Computed values

Task: estimate the r2SCAN meta-GGA result for YAuO2 in P6_3/mmc, no. 194.
Answer: formation energy -2.5 eV per atom

Task: estimate the PBEsol+D3(BJ) result for SiTe2 in Ibam (remark: doubtful: it relaxed to a cell whose proportions differ from the given one's by over 8%).
Answer: volume 29 Å³ per atom